Relaxed structures from a DFT study of Nb at the coincidence interface of Ru(0001) with β-Si3N4(0001)

They can include metastable forms and reference structures, such as a clean host or a free molecule. Learned potentials proposed many of the starting structures, and made any amorphous part.

A periodic cell (N96NbRu149Si72), relaxed in r2SCAN with the first 67 atoms held:
318
Lattice="13.5215 0 0 -6.7608 11.71 0 0 0 24.551" pbc="T T T"
Ru 2.24 0.791 0.638
Ru 4.955 5.45 0.638
Ru -3.128 5.488 0.618
Ru -0.438 5.472 0.638
Ru 6.314 7.772 0.618
Ru -3.189 10.163 0.618
Ru 4.944 0.763 0.735
Ru -0.457 0.888 0.662
Ru -1.814 3.144 0.735
Ru 6.22 3.066 0.662
Ru 9.002 3.11 0.68
Ru 7.588 5.405 0.707
Ru -1.715 7.775 0.707
Ru 0.995 7.759 0.662
Ru 3.627 7.806 0.735
Ru -0.434 10.147 0.68
Ru -5.877 10.243 0.707
Ru 4.95 10.166 0.68
Ru 7.614 0.785 0.839
Ru 10.392 0.82 0.839
Ru 3.578 3.05 0.823
Ru 0.849 3.183 0.823
Ru 2.329 5.48 0.823
Ru -4.508 7.808 0.788
Ru 2.273 10.108 0.839
N 11.282 1.07 21.818
N 2.063 1.39 21.819
N 6.953 1.432 21.818
N 4.525 4.998 21.819
N 0.169 5.326 21.819
N 8.827 5.316 21.804
N -2.257 8.893 21.804
N 2.044 9.211 21.818
N 6.948 9.215 21.804
Si 9.543 3.704 21.879
Si -1.563 5.524 21.944
Si 5.563 6.399 21.944
Si 5.194 9.401 21.879
Si -1.219 10.318 21.879
Si -4.003 11.5 21.944
N 4.497 0.027 22.009
Si 5.221 1.648 21.953
Si -1.186 2.462 21.953
N -2.228 3.9 22.009
Si 2.723 7.603 21.953
N 4.488 7.787 22.009
N 9.013 0.001 23.216
Si 10.805 0.17 23.215
Si 7.971 1.469 23.215
N 8.974 2.833 23.203
N 2.252 3.904 23.213
Si 8.375 6.158 23.232
N -4.508 7.808 23.184
Si -2.761 8.08 23.232
Si 7.904 9.185 23.232
Si 1.502 10.075 23.215
N -0.181 10.261 23.203
N 4.724 10.329 23.203
Si 1.597 2.174 23.281
Si 4.079 4.202 23.281
Si 1.082 5.337 23.281
N -0.166 2.264 23.372
N 4.882 2.631 23.372
N -2.109 6.414 23.38
N 6.606 6.427 23.38
N 2.041 6.818 23.372
N -4.501 10.583 23.38
Ru 10.338 3.917 2.737
Ru 4.984 8.6 2.734
Ru -1.806 10.897 2.735
Ru 0.915 1.539 2.777
Ru 3.593 1.506 2.806
Ru 6.288 1.566 2.788
Ru 11.732 1.574 2.796
Ru -0.493 3.937 2.805
Ru 2.251 3.902 2.821
Ru 4.966 3.921 2.78
Ru 7.65 3.887 2.761
Ru -1.827 6.231 2.841
Ru 0.877 6.241 2.779
Ru 9.01 6.199 2.756
Ru 3.656 6.262 2.808
Ru 6.311 6.266 2.842
Ru -3.116 8.605 2.755
Ru -0.433 8.585 2.761
Ru 2.257 8.563 2.785
Ru 7.623 8.608 2.756
Ru -4.489 10.913 2.84
Ru 6.299 10.942 2.766
Ru 8.992 1.579 2.861
Ru 0.892 10.899 2.86
Ru 3.634 10.934 2.86
Ru 2.248 0.768 4.908
Ru 4.957 0.765 4.931
Ru 7.639 0.771 4.93
Ru 10.365 0.785 4.933
Ru 13.062 0.775 4.924
Ru 0.882 3.107 4.931
Ru 3.613 3.108 4.927
Ru 6.305 3.113 4.924
Ru 9.012 3.134 4.923
Ru 11.704 3.113 4.933
Ru 7.662 5.449 4.906
Ru 10.353 5.448 4.917
Ru -0.457 5.464 4.907
Ru 2.25 5.471 4.927
Ru 4.959 5.456 4.91
Ru -1.804 7.806 4.899
Ru 0.898 7.797 4.923
Ru 3.604 7.808 4.934
Ru 6.299 7.811 4.922
Ru 9.01 7.8 4.899
Ru -3.149 10.139 4.917
Ru -0.475 10.133 4.92
Ru 2.256 10.125 4.926
Ru 4.97 10.127 4.929
Ru 7.649 10.139 4.901
Ru 2.247 3.893 7.049
Ru 9.015 6.251 7.04
Ru -3.175 8.573 7.038
Ru 7.67 8.561 7.042
Ru 11.728 1.534 7.108
Ru 0.901 1.563 7.078
Ru 3.605 1.572 7.092
Ru 6.306 1.572 7.087
Ru 9.01 1.558 7.076
Ru -0.435 3.878 7.082
Ru 4.95 3.89 7.091
Ru 7.668 3.888 7.068
Ru 10.364 3.875 7.068
Ru -1.807 6.241 7.078
Ru 0.903 6.23 7.086
Ru 3.583 6.228 7.094
Ru 6.311 6.229 7.08
Ru -0.46 8.584 7.058
Ru 2.229 8.562 7.086
Ru 4.939 8.578 7.072
Ru -4.518 10.917 7.079
Ru -1.801 10.933 7.066
Ru 0.892 10.92 7.078
Ru 3.605 10.896 7.069
Ru 6.295 10.905 7.062
Ru 7.721 5.444 9.149
Ru 10.342 5.453 9.142
Ru 6.318 7.798 9.149
Ru -1.837 7.851 9.145
Ru -3.163 10.118 9.145
Ru 7.621 10.079 9.145
Ru 10.356 0.732 9.203
Ru 13.084 0.728 9.22
Ru 2.244 0.788 9.161
Ru 4.954 0.837 9.205
Ru 7.65 0.773 9.199
Ru -1.752 3.072 9.2
Ru 6.318 3.146 9.245
Ru 9.023 3.094 9.216
Ru -0.431 5.435 9.158
Ru 4.932 5.439 9.163
Ru 0.843 7.781 9.233
Ru 3.531 7.758 9.209
Ru 9.011 7.792 9.223
Ru -0.453 10.141 9.2
Ru 2.225 10.118 9.193
Ru 4.941 10.143 9.229
Ru 0.88 3.07 9.278
Ru 3.628 3.128 9.263
Ru 2.216 5.467 9.267
Ru 6.355 6.246 11.108
Ru -1.847 6.264 11.099
Ru -4.522 10.864 11.113
Ru 8.989 1.526 11.246
Ru 10.485 3.899 11.235
Ru 4.898 8.451 11.211
Ru 0.919 10.949 11.248
Ru -1.881 11.024 11.211
Ru 6.406 1.625 11.279
Ru 2.243 3.882 11.261
Ru 7.701 3.975 11.315
Ru 9.022 6.193 11.305
Ru 7.61 8.55 11.31
Ru -3.123 8.625 11.308
Ru -0.566 8.554 11.317
Ru 2.099 8.601 11.277
Ru 3.519 10.824 11.293
Nb 11.682 1.335 11.383
Ru 0.997 1.494 11.356
Ru 3.596 1.648 11.37
Ru -0.356 3.864 11.414
Ru 4.968 3.979 11.357
Ru 3.547 6.142 11.387
Ru 0.821 6.214 11.356
Ru 6.388 10.804 11.353
N 2.1 1.413 13.237
N 4.518 5.058 13.222
N 0.152 5.313 13.229
N 8.667 5.317 13.231
N -2.141 8.791 13.224
N 7.004 9.398 13.211
N 6.828 1.407 13.322
Si 5.119 1.572 13.333
Si 9.388 3.764 13.32
Si -1.58 5.642 13.284
Si 5.637 6.417 13.282
Si 2.884 7.594 13.321
N 2.206 9.186 13.299
Si 5.288 9.587 13.3
Si -1.14 10.188 13.304
Si -4.049 11.475 13.278
N 11.392 1.292 13.393
Si -1.16 2.737 13.43
N 11.141 4.04 13.403
N 4.648 7.921 13.356
N -2.25 11.586 13.351
N 9.044 0.047 14.549
N 2.27 3.938 14.523
Si 7.93 1.423 14.625
Si 1.597 2.325 14.642
Si 4.004 4.145 14.618
Si 1.214 5.334 14.618
Si 8.285 6.236 14.642
N -4.504 7.838 14.575
Si -2.75 8.007 14.641
Si 7.996 9.275 14.631
Si 1.623 10.108 14.619
Si 10.795 0.31 14.666
N 4.677 2.517 14.725
N 8.949 2.859 14.711
N 6.562 6.414 14.746
N 2.27 6.745 14.712
N -0.139 10.252 14.701
N 4.762 10.412 14.717
N -4.507 10.674 14.744
N -0.137 2.585 14.801
N -2.032 6.433 14.753
N 4.531 0.023 16.107
N 6.983 1.448 16.112
N 2.043 1.453 16.112
Si 5.232 1.645 16.142
Si 9.507 3.738 16.123
N -2.246 3.923 16.129
N 4.52 4.965 16.099
N 0.239 5.375 16.097
N 8.789 5.354 16.092
Si -1.523 5.541 16.146
Si 5.544 6.41 16.145
Si 2.751 7.645 16.139
N 4.507 7.844 16.109
N -2.24 8.875 16.094
N 2.054 9.263 16.107
N 6.99 9.271 16.087
Si 5.234 9.465 16.118
Si -1.188 10.297 16.114
Si -3.991 11.549 16.145
N 11.287 1.09 16.156
Si -1.19 2.508 16.192
N 9.023 0.02 17.534
Si 7.975 1.445 17.538
N 2.262 3.924 17.523
Si 4.019 4.112 17.537
Si 1.219 5.353 17.538
Si 8.302 6.211 17.531
N -4.501 7.826 17.518
Si -2.744 8.015 17.529
Si 7.98 9.254 17.525
Si 1.551 10.111 17.538
Si 10.78 0.211 17.559
Si 1.553 2.307 17.553
N -0.205 2.481 17.617
N 4.749 2.502 17.581
N 9.002 2.886 17.555
N -2.008 6.404 17.582
N 6.539 6.382 17.58
N 2.247 6.79 17.575
N -0.211 10.278 17.554
N 4.751 10.311 17.561
N -4.511 10.694 17.577
N 4.51 0.014 19.027
N 11.292 1.048 18.999
N 2.028 1.434 18.991
N 6.985 1.463 18.979
Si 5.225 1.632 19.025
Si -1.204 2.489 19.048
Si 9.516 3.728 18.993
N -2.247 3.917 19.036
N 4.525 4.952 18.985
N 8.78 5.338 18.968
N 0.228 5.364 18.981
Si -1.533 5.534 19.023
Si 5.553 6.39 19.024
Si 2.752 7.628 19.026
N 4.511 7.815 19.029
N -2.236 8.856 18.97
N 2.018 9.237 18.979
N 6.989 9.266 18.965
Si 5.226 9.431 18.99
Si -1.207 10.297 18.989
Si -4.005 11.533 19.024
N 9.014 0.005 20.441
Si 10.776 0.183 20.414
Si 7.977 1.442 20.408
Si 1.544 2.293 20.424
N 9.019 2.873 20.418
N 2.255 3.911 20.442
Si 4.014 4.1 20.417
Si 1.21 5.339 20.418
Si 8.299 6.201 20.399
N -4.506 7.813 20.417
Si -2.751 7.999 20.396
Si 7.977 9.24 20.397
Si 1.529 10.098 20.41
N -0.229 10.286 20.421
N 4.734 10.278 20.422
N -0.211 2.471 20.483
N 4.738 2.492 20.47
N -2.027 6.389 20.468
N 6.542 6.38 20.468
N 2.242 6.77 20.467
N -4.51 10.671 20.465

A slab (N96NbRu149Si72), relaxed in r2SCAN with the first 67 atoms held:
318
Lattice="13.5215 0 0 -6.7608 11.71 0 0 0 35.77" pbc="T T F"
N 11.282 1.07 15.294
N 2.063 1.39 15.295
N 6.953 1.432 15.294
N 4.525 4.998 15.295
N 0.169 5.326 15.295
N 8.827 5.316 15.28
N -2.257 8.893 15.28
N 2.044 9.211 15.294
N 6.948 9.215 15.28
Si 5.221 1.648 15.429
Si -1.186 2.462 15.429
Si 9.543 3.704 15.356
Si -1.563 5.524 15.421
Si 5.563 6.399 15.421
Si 2.723 7.604 15.429
Si 5.194 9.401 15.356
Si -1.219 10.318 15.356
Si -4.003 11.5 15.421
N 4.496 0.027 15.486
N -2.228 3.9 15.486
N 4.488 7.787 15.486
N 9.013 0.001 16.692
Si 10.805 0.17 16.692
Si 7.971 1.469 16.692
N 8.974 2.833 16.679
N 2.252 3.904 16.69
Si 8.375 6.158 16.708
N -4.508 7.808 16.66
Si -2.761 8.08 16.708
Si 7.904 9.185 16.708
Si 1.502 10.075 16.692
N -0.181 10.261 16.679
N 4.724 10.329 16.679
Si 1.597 2.174 16.758
N -0.166 2.264 16.848
N 4.882 2.631 16.848
Si 4.079 4.202 16.758
Si 1.082 5.337 16.758
N 2.041 6.818 16.848
N -2.109 6.414 16.856
N 6.606 6.427 16.856
N -4.501 10.583 16.856
Ru -3.128 5.488 18.645
Ru 6.313 7.772 18.645
Ru -3.189 10.163 18.645
Ru 2.24 0.791 18.666
Ru -0.457 0.888 18.69
Ru 6.22 3.066 18.69
Ru 9.002 3.11 18.708
Ru 4.955 5.45 18.666
Ru 7.588 5.405 18.734
Ru -0.438 5.472 18.666
Ru -1.716 7.775 18.734
Ru 0.995 7.76 18.69
Ru -0.434 10.147 18.708
Ru -5.877 10.243 18.734
Ru 4.95 10.166 18.708
Ru 4.944 0.763 18.763
Ru 3.578 3.05 18.85
Ru -1.814 3.144 18.763
Ru 0.849 3.183 18.85
Ru 2.329 5.48 18.85
Ru -4.508 7.808 18.815
Ru 3.627 7.806 18.763
Ru 7.614 0.785 18.866
Ru 10.392 0.82 18.866
Ru 2.272 10.108 18.866
N 4.504 0.002 6.5
N -2.253 3.906 6.5
N 4.506 7.806 6.5
N 11.256 1.064 6.7
N 2.05 1.436 6.706
N 6.972 1.413 6.7
N 4.492 4.963 6.706
N 0.216 5.314 6.706
N 8.81 5.338 6.694
N -2.268 8.867 6.694
N 2.051 9.238 6.7
N 6.976 9.219 6.694
Si 2.808 0.046 6.945
Si 5.39 1.449 6.945
Si 12.079 2.415 6.945
Si 9.57 3.949 6.933
Si -1.367 5.352 6.945
Si 5.316 6.315 6.945
Si 2.81 7.849 6.945
Si 5.393 9.256 6.933
Si -1.444 10.219 6.933
Si 10.762 0.187 8.049
Si 7.977 1.423 8.049
Si 8.298 6.202 8.045
Si -2.76 7.992 8.045
Si 7.979 9.23 8.045
Si 1.539 10.103 8.049
N 9.013 0.001 8.077
Si 1.538 2.298 8.057
N 9.059 2.851 8.14
N 2.252 3.905 8.086
Si 4.001 4.089 8.057
Si 1.219 5.326 8.057
N -4.508 7.808 8.07
N 4.697 10.246 8.14
N -0.239 10.326 8.14
N 4.696 2.439 8.154
N -0.238 2.521 8.154
N -2.063 6.343 8.151
N 6.522 6.423 8.151
N 2.299 6.753 8.154
N -4.462 10.658 8.151
N 4.505 0.001 9.553
N 11.294 1.003 9.569
N 1.978 1.429 9.576
N 7.005 1.476 9.569
Si 5.247 1.623 9.623
Si -1.221 2.451 9.623
Si 9.491 3.737 9.606
N -2.255 3.905 9.553
N 4.533 4.905 9.576
N 8.739 5.332 9.562
N 0.245 5.38 9.576
Si -1.512 5.526 9.621
Si 5.539 6.354 9.621
Si 2.731 7.639 9.623
N 4.506 7.807 9.553
N -2.228 8.808 9.562
N 1.98 9.235 9.569
N 7.006 9.283 9.562
Si 5.249 9.43 9.606
Si -1.222 10.257 9.606
Si -4.031 11.544 9.621
N 9.013 0.001 11.018
Si 10.769 0.186 11.005
Si 7.976 1.429 11.005
Si 1.534 2.293 11.014
N -0.229 2.47 11.05
N 4.735 2.473 11.049
N 9.012 2.868 11.027
N 2.252 3.905 11.024
Si 4.007 4.088 11.014
Si 1.216 5.333 11.014
Si 8.294 6.198 10.998
N -2.024 6.376 11.046
N 6.531 6.372 11.046
N 2.251 6.771 11.049
N -4.508 7.808 11.004
Si -2.755 7.99 10.998
Si 7.979 9.236 10.998
Si 1.534 10.099 11.005
N -0.229 10.277 11.027
N 4.735 10.279 11.027
N -4.511 10.675 11.046
N 11.289 1.031 12.45
N 6.984 1.457 12.45
N 8.771 5.327 12.44
N -2.239 8.838 12.44
N 2.007 9.226 12.45
N 6.986 9.258 12.44
N 4.503 0.003 12.497
N 2.009 1.422 12.458
Si 5.223 1.619 12.501
Si -1.212 2.475 12.501
Si 9.512 3.72 12.467
N -2.252 3.906 12.497
N 4.524 4.935 12.458
N 0.224 5.357 12.458
Si -1.535 5.52 12.497
Si 5.545 6.377 12.496
Si 2.747 7.62 12.501
N 4.506 7.804 12.497
Si 5.224 9.419 12.467
Si -1.218 10.284 12.467
Si -4.014 11.527 12.496
N 9.013 0.001 13.916
Si 10.776 0.182 13.882
Si 7.975 1.437 13.882
Si 1.538 2.287 13.895
N -0.219 2.464 13.943
N 4.735 2.485 13.943
N 9.019 2.868 13.894
N 2.252 3.905 13.923
Si 4.011 4.094 13.895
Si 1.209 5.333 13.895
Si 8.296 6.196 13.872
N -2.031 6.381 13.94
N 6.539 6.376 13.94
N 2.241 6.765 13.943
N -4.508 7.808 13.895
Si -2.754 7.993 13.872
Si 7.975 9.235 13.872
Si 1.528 10.094 13.882
N -0.233 10.283 13.894
N 4.732 10.273 13.894
N -4.511 10.667 13.939
Ru 0.915 1.538 20.806
Ru 3.59 1.502 20.828
Ru 6.286 1.565 20.815
Ru 11.733 1.576 20.816
Ru -0.496 3.942 20.828
Ru 4.969 3.925 20.806
Ru 7.65 3.885 20.796
Ru 10.339 3.917 20.771
Ru 0.873 6.242 20.807
Ru 9.006 6.203 20.802
Ru 3.661 6.261 20.828
Ru -3.116 8.603 20.792
Ru -0.435 8.583 20.795
Ru 2.259 8.562 20.817
Ru 4.986 8.599 20.77
Ru 7.627 8.61 20.792
Ru -1.806 10.896 20.767
Ru 6.303 10.945 20.794
Ru 8.991 1.58 20.889
Ru 2.252 3.901 20.853
Ru -1.829 6.236 20.871
Ru 6.313 6.272 20.872
Ru -4.489 10.911 20.869
Ru 0.894 10.897 20.887
Ru 3.633 10.936 20.888
Ru 2.248 0.772 22.942
Ru 0.882 3.119 22.947
Ru 3.619 3.111 22.947
Ru -0.454 5.471 22.943
Ru 2.256 5.483 22.944
Ru 4.962 5.465 22.943
Ru 7.666 5.461 22.94
Ru 10.346 5.46 22.945
Ru -1.802 7.811 22.946
Ru -3.143 10.142 22.946
Ru 7.655 10.151 22.94
Ru 4.962 0.764 22.962
Ru 7.646 0.775 22.959
Ru 10.368 0.795 22.959
Ru 13.065 0.783 22.952
Ru 6.306 3.116 22.953
Ru 9.012 3.144 22.96
Ru 11.702 3.127 22.963
Ru 0.906 7.809 22.954
Ru 3.617 7.82 22.966
Ru 6.311 7.824 22.951
Ru 9.013 7.805 22.959
Ru -0.469 10.137 22.955
Ru 2.265 10.14 22.959
Ru 4.975 10.139 22.955
Ru 0.903 1.56 25.105
Ru 3.602 1.559 25.103
Ru 6.306 1.56 25.112
Ru 9.012 1.563 25.12
Ru 11.722 1.557 25.113
Ru -0.452 3.904 25.105
Ru 2.253 3.902 25.082
Ru 4.956 3.904 25.107
Ru 7.665 3.901 25.099
Ru 10.356 3.902 25.104
Ru -1.808 6.25 25.108
Ru 0.901 6.24 25.11
Ru 3.604 6.24 25.108
Ru 9.011 6.244 25.124
Ru 6.312 6.253 25.107
Ru -3.15 8.58 25.092
Ru -0.457 8.58 25.113
Ru 2.251 8.58 25.117
Ru 4.965 8.585 25.118
Ru 7.656 8.583 25.092
Ru -4.506 10.921 25.112
Ru -1.804 10.923 25.11
Ru 0.902 10.923 25.118
Ru 3.604 10.925 25.118
Ru 6.31 10.928 25.107
Ru -0.447 0.778 27.238
Ru 2.253 0.777 27.228
Ru 4.954 0.776 27.24
Ru 7.661 0.775 27.242
Ru 10.366 0.775 27.242
Ru 0.899 3.119 27.232
Ru 3.605 3.117 27.232
Ru 6.306 3.115 27.244
Ru 11.719 3.115 27.246
Ru -0.449 5.459 27.231
Ru 2.253 5.459 27.232
Ru 4.954 5.46 27.231
Ru -3.154 10.145 27.237
Ru -0.453 10.142 27.243
Ru 2.252 10.142 27.246
Ru 4.959 10.145 27.243
Ru 7.659 10.146 27.235
Ru 9.011 3.126 27.26
Ru 7.663 5.46 27.253
Ru 10.362 5.46 27.256
Ru -1.814 7.799 27.261
Ru 0.899 7.798 27.251
Ru 3.607 7.8 27.253
Ru 6.318 7.8 27.264
Ru 9.013 7.799 27.27
Ru 6.305 1.548 29.288
Ru 11.723 1.546 29.289
Ru 0.904 1.565 29.28
Ru 3.6 1.56 29.279
Ru 9.013 1.559 29.299
Ru 7.638 3.845 29.299
Ru 10.389 3.845 29.299
Ru -0.452 3.895 29.279
Ru 2.253 3.893 29.271
Ru 4.955 3.894 29.278
Ru -1.747 6.246 29.305
Ru 0.909 6.239 29.289
Ru 3.599 6.241 29.289
Ru 6.25 6.247 29.306
Ru -3.123 8.631 29.303
Ru -0.454 8.583 29.299
Ru 2.25 8.585 29.289
Ru 4.96 8.583 29.301
Ru 7.629 8.631 29.302
Ru -4.509 10.926 29.284
Ru -1.8 10.931 29.289
Ru 0.904 10.921 29.289
Ru 3.6 10.922 29.289
Ru 6.305 10.931 29.288
Nb 9.012 6.245 29.401

A slab (N96NbRu149Si72), relaxed in r2SCAN with the first 67 atoms held:
318
Lattice="13.5215 0 0 -6.7608 11.71 0 0 0 35.77" pbc="T T F"
N 11.282 1.07 15.294
N 2.063 1.39 15.295
N 6.953 1.432 15.294
N 4.525 4.998 15.295
N 0.169 5.326 15.295
N 8.827 5.316 15.28
N -2.257 8.893 15.28
N 2.044 9.211 15.294
N 6.948 9.215 15.28
Si 5.221 1.648 15.429
Si -1.186 2.462 15.429
Si 9.543 3.704 15.356
Si -1.563 5.524 15.421
Si 5.563 6.399 15.421
Si 2.723 7.604 15.429
Si 5.194 9.401 15.356
Si -1.219 10.318 15.356
Si -4.003 11.5 15.421
N 4.496 0.027 15.486
N -2.228 3.9 15.486
N 4.488 7.787 15.486
N 9.013 0.001 16.692
Si 10.805 0.17 16.692
Si 7.971 1.469 16.692
N 8.974 2.833 16.679
N 2.252 3.904 16.69
Si 8.375 6.158 16.708
N -4.508 7.808 16.66
Si -2.761 8.08 16.708
Si 7.904 9.185 16.708
Si 1.502 10.075 16.692
N -0.181 10.261 16.679
N 4.724 10.329 16.679
Si 1.597 2.174 16.758
N -0.166 2.264 16.848
N 4.882 2.631 16.848
Si 4.079 4.202 16.758
Si 1.082 5.337 16.758
N 2.041 6.818 16.848
N -2.109 6.414 16.856
N 6.606 6.427 16.856
N -4.501 10.583 16.856
Ru -3.128 5.488 18.645
Ru 6.313 7.772 18.645
Ru -3.189 10.163 18.645
Ru 2.24 0.791 18.666
Ru -0.457 0.888 18.69
Ru 6.22 3.066 18.69
Ru 9.002 3.11 18.708
Ru 4.955 5.45 18.666
Ru 7.588 5.405 18.734
Ru -0.438 5.472 18.666
Ru -1.716 7.775 18.734
Ru 0.995 7.76 18.69
Ru -0.434 10.147 18.708
Ru -5.877 10.243 18.734
Ru 4.95 10.166 18.708
Ru 4.944 0.763 18.763
Ru 3.578 3.05 18.85
Ru -1.814 3.144 18.763
Ru 0.849 3.183 18.85
Ru 2.329 5.48 18.85
Ru -4.508 7.808 18.815
Ru 3.627 7.806 18.763
Ru 7.614 0.785 18.866
Ru 10.392 0.82 18.866
Ru 2.272 10.108 18.866
N 4.504 0.002 6.5
N -2.253 3.906 6.5
N 4.506 7.806 6.5
N 11.256 1.064 6.7
N 2.05 1.436 6.706
N 6.972 1.412 6.7
N 4.492 4.963 6.706
N 0.216 5.314 6.706
N 8.81 5.338 6.694
N -2.268 8.867 6.694
N 2.051 9.238 6.7
N 6.976 9.219 6.694
Si 2.809 0.046 6.945
Si 5.39 1.449 6.945
Si 12.079 2.415 6.945
Si 9.57 3.948 6.933
Si -1.367 5.352 6.945
Si 5.316 6.315 6.945
Si 2.81 7.849 6.945
Si 5.393 9.256 6.933
Si -1.444 10.219 6.933
Si 10.762 0.188 8.049
Si 7.978 1.423 8.049
Si 8.299 6.202 8.045
Si -2.76 7.992 8.045
Si 7.98 9.23 8.045
Si 1.539 10.103 8.049
N 9.013 0.001 8.077
Si 1.538 2.298 8.058
N 9.059 2.851 8.14
N 2.252 3.905 8.087
Si 4.001 4.089 8.058
Si 1.219 5.326 8.058
N -4.508 7.808 8.07
N 4.698 10.247 8.14
N -0.238 10.326 8.14
N 4.696 2.439 8.154
N -0.238 2.521 8.154
N -2.063 6.343 8.151
N 6.522 6.423 8.151
N 2.3 6.753 8.154
N -4.462 10.658 8.151
N 4.505 0.001 9.553
N 11.294 1.004 9.569
N 1.978 1.429 9.576
N 7.005 1.475 9.569
Si 5.248 1.623 9.623
Si -1.221 2.451 9.623
Si 9.491 3.737 9.606
N -2.255 3.905 9.553
N 4.534 4.905 9.576
N 8.739 5.333 9.562
N 0.245 5.38 9.576
Si -1.512 5.526 9.621
Si 5.539 6.354 9.621
Si 2.731 7.639 9.623
N 4.507 7.807 9.553
N -2.228 8.808 9.562
N 1.98 9.235 9.569
N 7.007 9.283 9.562
Si 5.249 9.43 9.606
Si -1.221 10.257 9.606
Si -4.03 11.544 9.621
N 9.013 0.001 11.019
Si 10.769 0.186 11.005
Si 7.976 1.429 11.005
Si 1.534 2.293 11.014
N -0.229 2.47 11.05
N 4.736 2.473 11.05
N 9.011 2.868 11.027
N 2.252 3.905 11.025
Si 4.007 4.088 11.014
Si 1.216 5.333 11.014
Si 8.294 6.198 10.998
N -2.024 6.376 11.046
N 6.531 6.372 11.046
N 2.251 6.771 11.05
N -4.508 7.808 11.004
Si -2.755 7.99 10.998
Si 7.979 9.236 10.998
Si 1.535 10.099 11.005
N -0.229 10.276 11.027
N 4.736 10.279 11.027
N -4.511 10.676 11.046
N 11.289 1.031 12.45
N 6.984 1.457 12.45
N 8.771 5.327 12.44
N -2.239 8.838 12.44
N 2.007 9.225 12.45
N 6.986 9.258 12.44
N 4.503 0.003 12.497
N 2.009 1.422 12.458
Si 5.223 1.619 12.501
Si -1.212 2.475 12.501
Si 9.512 3.72 12.467
N -2.251 3.906 12.497
N 4.525 4.935 12.458
N 0.224 5.357 12.458
Si -1.535 5.52 12.497
Si 5.546 6.377 12.497
Si 2.747 7.62 12.501
N 4.506 7.804 12.497
Si 5.224 9.419 12.467
Si -1.218 10.284 12.467
Si -4.014 11.527 12.497
N 9.013 0.001 13.916
Si 10.776 0.182 13.882
Si 7.976 1.437 13.882
Si 1.538 2.287 13.895
N -0.219 2.464 13.943
N 4.735 2.485 13.943
N 9.019 2.868 13.894
N 2.252 3.905 13.923
Si 4.011 4.094 13.895
Si 1.209 5.333 13.895
Si 8.296 6.196 13.872
N -2.031 6.381 13.94
N 6.539 6.376 13.94
N 2.241 6.765 13.943
N -4.508 7.808 13.895
Si -2.753 7.993 13.873
Si 7.975 9.235 13.872
Si 1.528 10.094 13.882
N -0.233 10.283 13.894
N 4.732 10.273 13.894
N -4.511 10.667 13.94
Ru 0.913 1.538 20.812
Ru 3.593 1.502 20.828
Ru 6.286 1.565 20.815
Ru 11.735 1.574 20.82
Ru -0.495 3.941 20.834
Ru 4.968 3.925 20.808
Ru 7.648 3.888 20.796
Ru 10.339 3.921 20.766
Ru 0.873 6.242 20.807
Ru 9.008 6.202 20.79
Ru 3.661 6.261 20.828
Ru -3.117 8.602 20.791
Ru -0.434 8.584 20.795
Ru 2.259 8.562 20.818
Ru 4.984 8.598 20.767
Ru 7.627 8.609 20.79
Ru -1.806 10.896 20.768
Ru 6.303 10.947 20.796
Ru 8.988 1.581 20.887
Ru 2.253 3.903 20.853
Ru -1.828 6.236 20.872
Ru 6.312 6.271 20.872
Ru -4.49 10.911 20.874
Ru 0.893 10.898 20.888
Ru 3.633 10.936 20.892
Ru 2.252 0.769 22.938
Ru 0.881 3.125 22.94
Ru 3.619 3.112 22.947
Ru -0.457 5.472 22.946
Ru 2.258 5.485 22.948
Ru 4.964 5.465 22.945
Ru 7.665 5.462 22.94
Ru 10.346 5.462 22.947
Ru -1.802 7.812 22.942
Ru 6.311 7.823 22.946
Ru -5.861 10.149 22.932
Ru -3.143 10.14 22.948
Ru 4.972 10.139 22.946
Ru 4.965 0.765 22.966
Ru 7.643 0.777 22.959
Ru 10.364 0.793 22.95
Ru 13.067 0.782 22.977
Ru 6.306 3.119 22.954
Ru 9.011 3.145 22.952
Ru 11.701 3.136 22.955
Ru -4.507 7.805 22.96
Ru 0.906 7.809 22.955
Ru 3.615 7.816 22.965
Ru -0.471 10.139 22.956
Ru 2.264 10.14 22.96
Ru 0.921 1.57 25.086
Ru 3.604 1.557 25.11
Ru 6.306 1.564 25.114
Ru 9.01 1.559 25.116
Ru 11.704 1.57 25.09
Ru -0.451 3.893 25.112
Ru 2.252 3.904 25.088
Ru 4.952 3.902 25.114
Ru 7.66 3.903 25.11
Ru 10.362 3.907 25.113
Ru -1.81 6.244 25.116
Ru 0.902 6.241 25.113
Ru 3.608 6.239 25.109
Ru 6.31 6.247 25.117
Ru 9.009 6.242 25.103
Ru -3.155 8.582 25.103
Ru -0.453 8.583 25.108
Ru 2.251 8.577 25.115
Ru 4.958 8.587 25.114
Ru 7.664 8.586 25.104
Ru -4.516 10.929 25.12
Ru -1.804 10.924 25.114
Ru 0.9 10.926 25.117
Ru 3.614 10.933 25.118
Ru 6.311 10.906 25.087
Ru 2.279 0.772 27.249
Ru 7.65 0.781 27.246
Ru 3.604 3.119 27.247
Ru 9.01 3.122 27.248
Ru -0.453 5.46 27.237
Ru 2.261 5.47 27.247
Ru 4.957 5.461 27.239
Ru 7.661 5.462 27.242
Ru 10.354 5.472 27.248
Ru -1.805 7.806 27.238
Ru 0.896 7.803 27.247
Ru 6.311 7.804 27.248
Ru -3.158 10.142 27.243
Ru -0.452 10.14 27.239
Ru 2.253 10.145 27.243
Nb -0.45 0.78 27.307
Ru 4.966 0.78 27.256
Ru 10.34 0.77 27.254
Ru -1.812 3.147 27.265
Ru 0.906 3.146 27.253
Ru 6.307 3.122 27.251
Ru 3.603 7.792 27.258
Ru 9.016 7.793 27.261
Ru -5.841 10.125 27.253
Ru 4.939 10.129 27.254
Ru 0.931 1.578 29.335
Ru 3.622 1.551 29.294
Ru 6.309 1.566 29.297
Ru 8.995 1.552 29.295
Ru 11.686 1.576 29.335
Ru -0.453 3.906 29.293
Ru 2.258 3.918 29.287
Ru 4.955 3.898 29.293
Ru 7.66 3.901 29.293
Ru 10.357 3.921 29.294
Ru -1.802 6.248 29.294
Ru 0.902 6.247 29.29
Ru 3.608 6.24 29.297
Ru 6.307 6.238 29.298
Ru 9.007 6.24 29.299
Ru -3.15 8.582 29.293
Ru -0.454 8.586 29.287
Ru 2.244 8.579 29.29
Ru 4.948 8.572 29.294
Ru 7.671 8.571 29.295
Ru -4.504 10.927 29.298
Ru -1.802 10.919 29.29
Ru 0.897 10.922 29.29
Ru 3.598 10.926 29.294
Ru 6.309 10.884 29.336
